At the r²SCAN+rVV10 with PBEsol's Born charges and ε∞ level, a (111) SrTiO₃/CaZrO₃ perovskite SL (1 and 1 cation planes in turn, stress-free, space group Pc, pseudocubic axes a ≤ b ≤ c, single domain at 0 K and fixed strain) (remark: this method missed its lab check; the cell is polar, so this may be a frozen ferroelectric's response; omits the quantum motion that keeps real SrTiO3 non-polar) shows an orientationally averaged static dielectric constant of 58.4, a cross-plane static dielectric constant κ of 56.7, an εs along a of 62.6, a static dielectric tensor component εbb of 56.3 and a static k value in the c direction of 56.3.